Simulation summary

| formula | case | method | remark | result |
|---|---|---|---|---|
| rhombohedral Bi₂Te₃ | point defect Sn_Te, occupying the 6c position, with site-to-neighbor distances to 3 Bi and 2 Te averaging 3.36 Å | HSE06 | a lower state may be missing; a further charge may be stable; a charge may not be stable; this method missed its lab check | highest stable charge 4 e |
| hydroxyl-covered hexagonal La₂O₃(0001) bearing 10.0 OH groups per square nanometer | C atom (in C6H17HfN2O; bonded to 3 H and C; one of 2 alike) of the adsorbed product of the step O-Hf(NEtMe)3* + H2O → O-Hf(NEtMe)2(OH)* + HNEtMe (earlier: Hf(NEtMe)4 binds at O-H and loses NEtMe as HNEtMe), θ = 0.83 nm⁻² | r²SCAN ΔSCF on r²SCAN+rVV10 geometries | not checked against measurements; one of several forms of this termination; the surface is metastable, as it has a lower form; the product may have lower forms | initial-state part of the C 1s shift (relative to C bonded to 3 H and C in gaseous Hf(NEtMe)4) -0.74 eV |